- tetragonal NiRuZn2 (#123): r2SCAN average volume per atom 12 A^3/atom
- rhombohedral O6PbSc2Ti (#146), +2.4% biaxial strain in the (0001) plane: PBEsol average volume per atom 13 A^3/atom